Calculated properties

## bilayer of LiClO₂
r²SCAN+rVV10 results
remark: this method failed a lab check: normal stiffness
normal interface stiffness (Knn): 57.5 GPa/nm

## bilayer NbCoTe2
r²SCAN+rVV10 results
normal interface stiffness (Knn): 54.6 GPa/nm
in-plane interlayer spring constant per unit area (k∥): 13.3 GPa/nm
vertical distance between the layers' facing surface atoms: 2.739 Å

## bilayer of InTeI
r²SCAN+rVV10 results
remark: this method failed a lab check: normal stiffness
normal interface stiffness (Knn): 27.7 GPa/nm

## bilayer of NbSeS
r²SCAN+rVV10 results
normal interface stiffness (Knn): 85.8 GPa/nm
in-plane interlayer spring constant per unit area (k∥): 25.7 GPa/nm
vertical distance between the layers' facing surface atoms: 2.858 Å

## bilayer of MoNCl₃
r²SCAN+rVV10 results
remark: this method failed a lab check: normal stiffness
normal interface stiffness (Knn): 34.6 GPa/nm

## bilayer of Ti₂PTe₂
r²SCAN+rVV10 results
normal interface stiffness (Knn): 47.8 GPa/nm
in-plane interlayer spring constant per unit area (k∥): 15.6 GPa/nm
vertical distance between the layers' facing surface atoms: 3.430 Å

## bilayer of AsI₃
r²SCAN+rVV10 results
remark: this method failed a lab check: normal stiffness
normal interface stiffness (Knn): 25.1 GPa/nm

## bilayer of Ta₂AgS₄
r²SCAN+rVV10 results
normal interface stiffness (Knn): 76.9 GPa/nm
in-plane interlayer spring constant per unit area (k∥): 11.8 GPa/nm
vertical distance between the layers' facing surface atoms: 3.035 Å

## bilayer of Mg₂Ga₂S₅
r²SCAN+rVV10 results
normal interface stiffness (Knn): 43.5 GPa/nm
in-plane interlayer spring constant per unit area (k∥): 12.7 GPa/nm
vertical distance between the layers' facing surface atoms: 3.178 Å

## graphene bilayer
r²SCAN+rVV10 results
normal interface stiffness (Knn): 107.4 GPa/nm
in-plane interlayer spring constant per unit area (k∥): 12.6 GPa/nm
vertical distance between the layers' facing surface atoms: 3.382 Å

## bilayer of ThNBr
r²SCAN+rVV10 results
remark: this method failed a lab check: normal stiffness
normal interface stiffness (Knn): 41.2 GPa/nm

## bilayer of HfNI
r²SCAN+rVV10 results
remark: this method failed a lab check: normal stiffness
normal interface stiffness (Knn): 51.2 GPa/nm

## bilayer HfSeS
r²SCAN+rVV10 results
normal interface stiffness (Knn): 58.1 GPa/nm
in-plane interlayer spring constant per unit area (k∥): 16.3 GPa/nm
vertical distance between the layers' facing surface atoms: 3.076 Å

## bilayer of SnS₂
r²SCAN+rVV10 results
normal interface stiffness (Knn): 44.3 GPa/nm
in-plane interlayer spring constant per unit area (k∥): 15.6 GPa/nm
vertical distance between the layers' facing surface atoms: 3.055 Å

## bilayer of SbPO₄
r²SCAN+rVV10 results
remark: this method failed a lab check: normal stiffness
normal interface stiffness (Knn): 115.5 GPa/nm